{"compound": "C(0001) (graphite)", "system": "one impact of a neutral 30 eV Ar atom, incident along the normal, on a line that passes 0.70 Å from C at the top and 0.72 Å from C at the top, slab at 0 K, at the moment of the greatest force on the projectile", "method": "PBEsol on r2SCAN geometries", "remark": "not checked against measurements; one trajectory, not a mean", "potential energy relative to the slab at rest and the projectile at infinity [eV]": 14.31}